Q: What does HSE06 hybrid DFT give for Cd3 Mg1 Se1 Te3(11-20) surface in P3m1 (11.3 Å slab)?
A: The mean distance to the nearest neighbour is 2.719 Å, the distance between the film's outermost nuclei is 9.690 Å and the shortest distance between two atoms is 2.569 Å.

Q: What does AM05 give for Sn(Ga) (site 2 of 3) in Al1 Au3 Ca2 Ga4 in C222 (1/12 substitution)?
A: The density of states within about 0.4 eV of the Fermi level is 0.388 states/eV per atom.

Task: estimate the GGA-PBEsol result for Fe1 Pt1 in Pmma.
Answer: density of states within about 0.4 eV of the Fermi level 0.833 states/eV per atom and largest spin moment on one atom 2.788 μB
In experiments on Fe1 Pt1 (CuAuI type, P4/mmm), the ordered moment is 2.8 μB (for Fe, 300 K, atomically ordered).

Task: estimate the DFT-LDA result for Co1 Hf1 Si1 in P4/nmm.
Answer: density of states within about 0.4 eV of the Fermi level 0.690 states/eV per atom

Task: estimate the HSE06 hybrid DFT result for Al(Ni) in CuAl2-type Ta2Ni (1/8 substitution).
Answer: density of states within about 0.4 eV of the Fermi level 0.668 states/eV per atom

Task: estimate the DFT-LDA result for the (110) surface of ScNi in Pm-3m (17.7 Å film).
Answer: density of states within about 0.2 eV of the Fermi level 0.663 states/eV per atom

Task: estimate the GGA-PBEsol result for V(Al)^{×} (site 3 of 4) in Al4 As1 In2 Sb5 in P1 (pure-element reservoirs, 24-atom supercell) (remark: doubtful).
Answer: defect formation energy 2.2 eV

Task: estimate the r2SCAN+D3(BJ)-ATM result for Pt(Al) in chalcopyrite CuAlS2 (1/8 substitution) (remark: doubtful: the moment doesn't fit the electron count, so bands are partly filled on this k-mesh).
Answer: net spin moment of the cell 1.667 μB and largest spin moment on one atom 0.506 μB

Q: What does GGA-PBEsol give for Nb1 O4 Zr1 in C2/m?
A: The energy of formation is -3.0 eV per atom.

Q: What does r2SCAN+rVV10 give for O substituting for F (site 1 of 2) in a sheet of PdTaF6 (1 in 24)?
A: The work function is 6.2 eV.

Task: estimate the r2SCAN+D3(BJ)+SOC result for Au1 Pd4 Sn1 in C2/m.
Answer: density of states within about 0.2 eV of the Fermi level 0.382 states/eV per atom

Q: What does HSE06 hybrid DFT give for the (11-20) surface of Rb2NaRhBr6 in P-3m1 (11.0 Å film)?
A: The electron affinity is 4.0 eV.

Q: What does HSE06 hybrid DFT give for Ba1 Br2 Hg1 O2 Pb1 in Cm?
A: The theoretical widest gap near the Fermi level is 3.889 eV and the theoretical gap between filled and empty levels is 3.889 eV.

Task: estimate the HSE06+D3(BJ) result for Ta(Te) in hexagonal GaTe in P63/mmc (1/16 substitution) (remark: doubtful: it includes the strain energy of another functional's geometry).
Answer: substitution energy 5.0 eV

Q: What does HSE06 hybrid DFT give for C(B) in B1 Ni6 Sc2 in Fm-3m (1/4 substitution)?
A: The substitution energy is 1.1 eV.

Q: What does GGA-PBEsol give for Au1 Bi1 Sn1(110) surface in F-43m (12.1 Å slab) (remark: doubtful)?
A: The density of states within about 0.2 eV of the Fermi level is 0.434 states/eV per atom.